Relaxed structures from a DFT study of interstitial Co at the 90° Shockley partial in Si (Fd-3m)

They can include metastable forms and reference structures, such as a clean host or a free molecule. Learned potentials proposed many of the starting structures, and made any amorphous part.

The defect in the dipole's cell (CoSi576, charge +1, net moment 2 μB), relaxed in r2SCAN:
577
Lattice="18.8433 -18.9121 -0.0004 21.0148 18.9121 -0.0003 0 0 15.3992" pbc="T T T"
Si 23.083 -12.991 0.045
Si 18.674 -12.2 0.042
Si 25.255 -12.158 0.035
Si 11.931 -9.845 0.037
Si 14.172 -9.046 0.002
Si 32.961 6.667 0.046
Si 26.253 9.06 0
Si 28.487 9.869 0.046
Si 15.169 12.168 0.036
Si 21.753 12.213 0.042
Si 17.341 13.002 0.044
Si 21.007 -16.151 0.106
Si 16.559 -15.347 0.096
Si 16.459 -12.988 0.053
Si 7.474 -6.644 0.056
Si 9.706 -5.782 0.051
Si 9.696 -3.366 0.07
Si 31.777 -2.889 0.129
Si 5.066 -2.746 0.113
Si 35.363 2.756 0.113
Si 8.647 2.898 0.128
Si 30.752 3.368 0.099
Si 4.34 3.569 0.104
Si 30.727 5.801 0.057
Si 23.968 13 0.051
Si 17.242 15.355 0.103
Si 23.87 15.36 0.097
Si 19.419 16.162 0.106
Si 37.946 -0.393 0.198
Si 2.48 0.404 0.199
Si 4.738 -0.391 0.265
Si 35.688 0.401 0.265
Si 31.328 -0.611 0.54
Si 9.09 0.62 0.534
Si 29.059 -0.613 1.42
Si 11.36 0.629 1.422
Si 15.743 -0.395 1.687
Si 22.415 -0.386 1.747
Si 18.006 0.396 1.748
Si 24.679 0.404 1.686
Si 26.37 -5.925 1.838
Si 26.431 -3.587 1.799
Si 13.149 -3.471 1.823
Si 19.9 -3.54 1.822
Si 28.644 -2.897 1.78
Si 15.449 -2.74 1.816
Si 22.137 -2.735 1.811
Si 18.284 2.745 1.811
Si 24.974 2.748 1.816
Si 11.776 2.911 1.782
Si 27.272 3.495 1.828
Si 13.991 3.596 1.799
Si 20.52 3.552 1.824
Si 14.053 5.935 1.839
Si 15.296 -9.835 1.932
Si 21.947 -9.844 1.916
Si 28.52 -9.798 1.861
Si 17.528 -9.053 1.918
Si 24.143 -9.037 1.904
Si 30.738 -6.789 1.857
Si 17.56 -6.69 1.874
Si 24.164 -6.694 1.862
Si 13.086 -5.852 1.88
Si 19.793 -5.899 1.863
Si 20.63 5.911 1.862
Si 27.334 5.869 1.888
Si 16.259 6.704 1.862
Si 22.863 6.704 1.874
Si 9.686 6.798 1.857
Si 16.281 9.047 1.905
Si 22.896 9.066 1.917
Si 11.903 9.807 1.862
Si 25.127 9.849 1.932
Si 18.476 9.855 1.916
Si 17.696 -16.142 2.03
Si 19.893 -15.348 2.023
Si 13.091 -13.013 1.986
Si 19.787 -12.993 1.974
Si 15.32 -12.206 1.969
Si 21.984 -12.198 1.964
Si 10.816 -9.022 1.963
Si 10.828 -6.616 1.962
Si 32.916 -5.983 1.966
Si 6.316 -5.882 1.987
Si 32.859 -3.651 2.041
Si 6.244 -3.51 2.025
Si 34.988 -2.762 2.039
Si 8.465 -2.646 2.032
Si 5.438 2.769 2.039
Si 34.193 3.528 2.026
Si 7.567 3.661 2.041
Si 7.507 5.992 1.967
Si 29.586 6.631 1.965
Si 29.612 9.037 1.962
Si 18.44 12.209 1.963
Si 25.106 12.221 1.97
Si 20.638 13.004 1.973
Si 20.534 15.36 2.023
Si 22.73 16.153 2.03
Si 1.41 -0.399 2.117
Si 39.016 0.41 2.117
Si 31.982 2.647 2.066
Si 34.625 -0.416 2.214
Si 5.805 0.423 2.214
Si 8.085 -0.309 2.394
Si 32.343 0.308 2.4
Si 12.374 -0.303 3.417
Si 28.045 0.315 3.417
Si 25.752 -0.397 3.587
Si 14.668 0.406 3.587
Si 29.649 -3.746 3.731
Si 16.552 -3.537 3.746
Si 23.202 -3.53 3.739
Si 18.814 -2.75 3.743
Si 25.424 -2.741 3.715
Si 12.025 -2.644 3.74
Si 19.083 -0.399 3.679
Si 21.339 0.409 3.678
Si 14.997 2.75 3.715
Si 28.397 2.655 3.74
Si 21.609 2.76 3.742
Si 17.22 3.54 3.739
Si 23.871 3.55 3.747
Si 10.773 3.758 3.733
Si 18.639 -9.84 3.848
Si 25.225 -9.825 3.834
Si 20.854 -9.048 3.836
Si 27.422 -9.05 3.788
Si 14.199 -6.664 3.809
Si 20.884 -6.689 3.793
Si 27.424 -6.73 3.768
Si 29.643 -6.051 3.769
Si 16.454 -5.9 3.794
Si 23.099 -5.887 3.782
Si 17.324 5.896 3.781
Si 23.968 5.912 3.794
Si 10.779 6.063 3.77
Si 12.998 6.74 3.769
Si 19.538 6.701 3.792
Si 26.22 6.683 3.815
Si 13.001 9.06 3.789
Si 19.57 9.059 3.836
Si 15.198 9.834 3.834
Si 21.784 9.853 3.848
Si 16.559 -15.347 3.947
Si 16.456 -12.988 3.901
Si 23.082 -12.991 3.895
Si 18.671 -12.2 3.891
Si 25.255 -12.158 3.885
Si 11.932 -9.845 3.886
Si 14.171 -9.045 3.852
Si 7.476 -6.652 3.904
Si 9.706 -5.784 3.899
Si 9.696 -3.368 3.919
Si 30.723 3.384 3.927
Si 30.721 5.799 3.899
Si 32.95 6.669 3.905
Si 26.254 9.062 3.852
Si 28.493 9.86 3.886
Si 15.169 12.168 3.886
Si 21.753 12.213 3.892
Si 17.342 13.001 3.895
Si 23.968 13 3.901
Si 23.87 15.36 3.947
Si 21.007 -16.151 3.956
Si 31.777 -2.89 3.978
Si 5.066 -2.746 3.963
Si 37.946 -0.394 4.049
Si 2.48 0.404 4.049
Si 35.364 2.757 3.966
Si 8.647 2.898 3.978
Si 4.34 3.568 3.954
Si 17.243 15.353 3.954
Si 19.419 16.161 3.957
Si 4.738 -0.391 4.115
Si 35.689 0.401 4.116
Si 31.333 -0.613 4.389
Si 9.09 0.62 4.384
Si 29.062 -0.619 5.27
Si 11.36 0.629 5.272
Si 15.744 -0.395 5.536
Si 24.676 0.405 5.535
Si 26.431 -3.587 5.648
Si 28.645 -2.901 5.631
Si 22.414 -0.386 5.597
Si 18.007 0.396 5.597
Si 11.776 2.91 5.632
Si 13.991 3.596 5.648
Si 28.52 -9.798 5.711
Si 30.737 -6.786 5.706
Si 17.56 -6.69 5.723
Si 24.164 -6.694 5.711
Si 13.086 -5.851 5.729
Si 19.793 -5.899 5.713
Si 26.369 -5.925 5.688
Si 13.149 -3.471 5.672
Si 19.9 -3.54 5.672
Si 15.45 -2.74 5.665
Si 22.136 -2.735 5.66
Si 18.286 2.745 5.66
Si 24.972 2.75 5.665
Si 27.271 3.485 5.672
Si 20.522 3.551 5.671
Si 14.054 5.935 5.689
Si 20.629 5.91 5.713
Si 27.338 5.865 5.728
Si 16.259 6.704 5.712
Si 22.86 6.703 5.723
Si 9.686 6.798 5.707
Si 11.903 9.809 5.711
Si 13.093 -13.015 5.835
Si 19.785 -12.993 5.823
Si 15.319 -12.206 5.82
Si 21.983 -12.198 5.813
Si 15.296 -9.836 5.781
Si 21.947 -9.844 5.766
Si 17.527 -9.053 5.767
Si 10.815 -9.021 5.811
Si 24.143 -9.037 5.754
Si 10.828 -6.616 5.812
Si 32.916 -5.983 5.816
Si 6.318 -5.885 5.835
Si 7.507 5.992 5.816
Si 29.594 6.634 5.81
Si 16.281 9.047 5.754
Si 29.611 9.038 5.811
Si 22.896 9.066 5.767
Si 18.477 9.854 5.766
Si 25.127 9.852 5.78
Si 18.441 12.208 5.814
Si 25.105 12.222 5.82
Si 20.638 13.004 5.823
Si 17.697 -16.142 5.88
Si 19.893 -15.348 5.873
Si 32.858 -3.652 5.89
Si 6.245 -3.512 5.874
Si 34.987 -2.76 5.889
Si 8.465 -2.647 5.881
Si 31.964 2.656 5.882
Si 5.438 2.769 5.889
Si 34.182 3.526 5.874
Si 7.567 3.661 5.89
Si 20.534 15.359 5.873
Si 22.731 16.152 5.88
Si 1.41 -0.4 5.968
Si 39.017 0.41 5.967
Si 34.622 -0.413 6.063
Si 5.804 0.423 6.063
Si 8.085 -0.31 6.244
Si 32.342 0.32 6.244
Si 12.374 -0.303 7.266
Si 28.045 0.313 7.264
Si 25.752 -0.398 7.434
Si 14.668 0.406 7.436
Si 19.082 -0.399 7.529
Si 21.338 0.409 7.528
Si 27.422 -9.05 7.638
Si 20.884 -6.689 7.643
Si 27.425 -6.73 7.618
Si 29.643 -6.052 7.62
Si 16.453 -5.9 7.643
Si 23.099 -5.887 7.631
Si 29.65 -3.746 7.582
Si 16.552 -3.537 7.596
Si 23.202 -3.53 7.589
Si 18.814 -2.75 7.593
Si 25.424 -2.741 7.564
Si 12.025 -2.644 7.589
Si 14.998 2.75 7.565
Si 28.397 2.653 7.587
Si 21.608 2.76 7.593
Si 17.22 3.54 7.588
Si 23.869 3.55 7.594
Si 10.773 3.758 7.582
Si 17.324 5.896 7.632
Si 23.967 5.912 7.642
Si 10.779 6.063 7.62
Si 12.998 6.74 7.618
Si 19.538 6.701 7.643
Si 13.001 9.06 7.638
Si 23.083 -12.991 7.744
Si 18.671 -12.2 7.742
Si 25.255 -12.158 7.735
Si 11.932 -9.845 7.734
Si 18.639 -9.84 7.697
Si 25.225 -9.825 7.684
Si 14.171 -9.045 7.701
Si 20.854 -9.048 7.686
Si 14.199 -6.664 7.658
Si 9.706 -5.784 7.748
Si 30.721 5.8 7.747
Si 26.219 6.682 7.65
Si 19.57 9.059 7.686
Si 26.254 9.062 7.7
Si 15.198 9.834 7.684
Si 21.784 9.853 7.697
Si 28.493 9.861 7.733
Si 15.169 12.167 7.735
Si 21.753 12.213 7.742
Si 17.342 13.001 7.745
Si 21.007 -16.151 7.806
Si 16.558 -15.347 7.797
Si 16.456 -12.988 7.751
Si 7.475 -6.652 7.754
Si 9.696 -3.368 7.769
Si 31.777 -2.889 7.827
Si 5.066 -2.747 7.812
Si 35.363 2.757 7.808
Si 8.647 2.898 7.827
Si 30.723 3.385 7.762
Si 4.34 3.568 7.804
Si 32.95 6.669 7.753
Si 23.968 12.999 7.752
Si 17.243 15.353 7.803
Si 23.87 15.359 7.797
Si 19.419 16.162 7.806
Si 37.947 -0.393 7.898
Si 2.48 0.403 7.899
Si 4.738 -0.391 7.964
Si 35.689 0.401 7.963
Si 31.334 -0.611 8.231
Si 9.09 0.62 8.234
Si 29.065 -0.619 9.116
Si 11.36 0.629 9.121
Si 15.743 -0.395 9.386
Si 22.413 -0.387 9.446
Si 18.006 0.396 9.447
Si 24.676 0.404 9.383
Si 26.37 -5.925 9.538
Si 26.432 -3.587 9.497
Si 13.149 -3.471 9.522
Si 19.9 -3.541 9.521
Si 28.646 -2.9 9.483
Si 15.449 -2.74 9.515
Si 22.136 -2.736 9.51
Si 18.284 2.745 9.51
Si 24.971 2.748 9.512
Si 11.776 2.911 9.481
Si 27.268 3.492 9.514
Si 13.991 3.597 9.498
Si 20.52 3.551 9.52
Si 14.053 5.935 9.538
Si 15.296 -9.836 9.63
Si 21.947 -9.844 9.615
Si 28.52 -9.798 9.561
Si 17.528 -9.053 9.617
Si 24.143 -9.037 9.604
Si 30.738 -6.788 9.556
Si 17.56 -6.69 9.573
Si 24.164 -6.694 9.561
Si 13.086 -5.852 9.578
Si 19.793 -5.9 9.563
Si 20.63 5.91 9.564
Si 27.333 5.867 9.567
Si 16.259 6.704 9.562
Si 22.863 6.703 9.572
Si 9.686 6.798 9.557
Si 16.281 9.047 9.604
Si 22.896 9.066 9.617
Si 11.903 9.808 9.561
Si 25.128 9.848 9.63
Si 18.476 9.855 9.616
Si 17.695 -16.142 9.729
Si 19.892 -15.348 9.723
Si 13.091 -13.013 9.683
Si 19.787 -12.993 9.672
Si 15.32 -12.206 9.671
Si 21.984 -12.198 9.663
Si 10.816 -9.022 9.659
Si 10.828 -6.616 9.661
Si 32.917 -5.984 9.665
Si 6.316 -5.883 9.683
Si 32.859 -3.653 9.738
Si 6.244 -3.51 9.724
Si 34.988 -2.761 9.738
Si 8.465 -2.646 9.73
Si 31.979 2.644 9.699
Si 5.438 2.769 9.739
Si 34.192 3.528 9.722
Si 7.567 3.661 9.74
Si 7.507 5.992 9.666
Si 29.584 6.633 9.653
Si 29.611 9.038 9.659
Si 18.44 12.209 9.663
Si 25.106 12.22 9.671
Si 20.638 13.004 9.673
Si 20.533 15.36 9.723
Si 22.73 16.153 9.73
Si 1.41 -0.399 9.818
Si 39.016 0.41 9.817
Si 34.625 -0.414 9.912
Si 5.805 0.422 9.913
Si 8.085 -0.309 10.093
Si 32.343 0.31 10.093
Si 12.374 -0.302 11.116
Si 28.049 0.3 11.117
Si 25.75 -0.398 11.283
Si 14.668 0.407 11.286
Si 29.651 -3.75 11.431
Si 16.551 -3.538 11.446
Si 23.201 -3.53 11.438
Si 18.813 -2.751 11.442
Si 25.425 -2.742 11.414
Si 12.025 -2.644 11.439
Si 19.08 -0.4 11.378
Si 21.336 0.407 11.377
Si 28.392 2.648 11.424
Si 14.997 2.75 11.415
Si 21.603 2.758 11.443
Si 17.219 3.54 11.439
Si 23.863 3.553 11.437
Si 10.773 3.758 11.432
Si 18.639 -9.84 11.547
Si 25.225 -9.825 11.534
Si 27.422 -9.05 11.488
Si 20.854 -9.048 11.535
Si 14.198 -6.665 11.508
Si 20.884 -6.689 11.492
Si 27.425 -6.73 11.467
Si 29.644 -6.055 11.469
Si 16.453 -5.901 11.493
Si 23.099 -5.887 11.481
Si 17.323 5.896 11.482
Si 23.969 5.913 11.494
Si 10.779 6.063 11.47
Si 12.998 6.74 11.468
Si 19.538 6.701 11.493
Si 26.226 6.675 11.495
Si 13.001 9.06 11.488
Si 19.569 9.059 11.536
Si 15.198 9.834 11.534
Si 21.784 9.853 11.547
Si 16.558 -15.347 11.647
Si 16.46 -12.988 11.599
Si 23.083 -12.991 11.594
Si 18.674 -12.2 11.591
Si 25.255 -12.158 11.585
Si 11.931 -9.844 11.583
Si 14.172 -9.046 11.551
Si 7.474 -6.646 11.604
Si 9.706 -5.783 11.597
Si 9.696 -3.367 11.619
Si 30.749 3.361 11.588
Si 30.724 5.81 11.586
Si 32.962 6.668 11.611
Si 26.253 9.058 11.553
Si 28.488 9.867 11.575
Si 15.169 12.168 11.585
Si 21.753 12.213 11.592
Si 17.341 13.002 11.595
Si 23.968 13 11.601
Si 23.87 15.36 11.647
Si 21.007 -16.151 11.656
Si 31.779 -2.894 11.676
Si 5.066 -2.746 11.662
Si 37.946 -0.393 11.749
Si 2.48 0.404 11.749
Si 35.362 2.757 11.661
Si 8.647 2.898 11.677
Si 4.34 3.568 11.653
Si 17.242 15.355 11.654
Si 19.418 16.162 11.656
Si 4.738 -0.391 11.814
Si 35.688 0.402 11.814
Si 31.337 -0.617 12.081
Si 9.09 0.62 12.084
Si 29.07 -0.629 12.966
Si 11.36 0.629 12.971
Si 15.744 -0.394 13.236
Si 24.671 0.391 13.234
Si 26.431 -3.588 13.347
Si 28.647 -2.908 13.332
Si 22.406 -0.39 13.297
Si 18.006 0.396 13.297
Si 11.776 2.911 13.331
Si 13.991 3.596 13.348
Si 28.52 -9.798 13.411
Si 30.738 -6.788 13.407
Si 17.56 -6.69 13.423
Si 24.164 -6.694 13.411
Si 19.793 -5.9 13.413
Si 26.37 -5.927 13.388
Si 13.088 -5.85 13.429
Si 13.149 -3.469 13.372
Si 19.898 -3.542 13.372
Si 15.45 -2.74 13.365
Si 22.134 -2.739 13.36
Si 18.284 2.745 13.36
Si 24.93 2.738 13.367
Si 27.232 3.465 13.364
Si 20.52 3.552 13.372
Si 14.053 5.935 13.388
Si 20.629 5.911 13.413
Si 27.331 5.867 13.428
Si 16.258 6.704 13.411
Si 22.862 6.704 13.423
Si 9.686 6.798 13.407
Si 11.903 9.808 13.411
Si 13.105 -13.013 13.534
Si 19.787 -12.993 13.522
Si 15.33 -12.204 13.52
Si 21.984 -12.198 13.513
Si 15.297 -9.834 13.48
Si 21.947 -9.844 13.466
Si 17.529 -9.052 13.467
Si 10.826 -9.014 13.511
Si 24.143 -9.038 13.454
Si 10.828 -6.61 13.512
Si 32.917 -5.984 13.516
Si 6.316 -5.882 13.535
Co 29.55 4.244 13.5
Si 7.507 5.992 13.516
Si 29.599 6.681 13.506
Si 16.28 9.047 13.454
Si 22.895 9.067 13.467
Si 29.609 9.084 13.513
Si 25.127 9.849 13.48
Si 18.476 9.855 13.466
Si 18.44 12.209 13.513
Si 25.105 12.221 13.52
Si 20.638 13.004 13.523
Si 17.697 -16.142 13.579
Si 19.893 -15.348 13.573
Si 32.858 -3.652 13.591
Si 6.244 -3.51 13.574
Si 34.985 -2.757 13.588
Si 8.465 -2.646 13.581
Si 31.976 2.652 13.581
Si 5.438 2.769 13.589
Si 34.192 3.533 13.574
Si 7.567 3.661 13.59
Si 20.534 15.36 13.573
Si 22.731 16.153 13.579
Si 1.411 -0.399 13.667
Si 39.017 0.41 13.667
Si 34.62 -0.408 13.764
Si 5.805 0.423 13.763
Si 8.085 -0.309 13.943
Si 32.328 0.309 13.948
Si 28.054 0.308 14.948
Si 12.374 -0.302 14.966
Si 25.755 -0.396 15.134
Si 14.668 0.407 15.136
Si 19.081 -0.4 15.229
Si 21.336 0.408 15.23
Si 27.422 -9.05 15.338
Si 20.885 -6.689 15.343
Si 27.425 -6.73 15.318
Si 29.644 -6.054 15.32
Si 16.453 -5.901 15.343
Si 23.1 -5.886 15.331
Si 29.65 -3.749 15.285
Si 16.551 -3.538 15.296
Si 23.202 -3.529 15.288
Si 18.813 -2.751 15.293
Si 25.426 -2.741 15.264
Si 12.025 -2.644 15.289
Si 28.405 2.649 15.304
Si 14.997 2.75 15.265
Si 21.602 2.759 15.293
Si 17.219 3.54 15.289
Si 23.863 3.553 15.307
Si 10.773 3.758 15.282
Si 17.323 5.897 15.331
Si 23.97 5.915 15.341
Si 10.779 6.063 15.32
Si 12.998 6.74 15.318
Si 19.538 6.701 15.342
Si 13.001 9.06 15.338
Si 18.639 -9.84 15.397
Si 25.225 -9.825 15.384
Si 20.854 -9.047 15.385
Si 14.198 -6.665 15.358
Si 26.227 6.677 15.369
Si 19.569 9.059 15.385
Si 15.198 9.834 15.384
Si 21.784 9.853 15.397
